optB88-vdW on rev-vdW-DF2 geometries run on clean Pt(111), ordered monolayer of the phosphonic acid C12H27O3P (R-PO(OH)2 → RPO3H* + ½ H2, R = dodecyl), 5 molecules per nm², 1 per cell (remark: not checked against measurements; noisy by about 0.05 eV) finished: work function of the unfunctionalized surface = 5.99 eV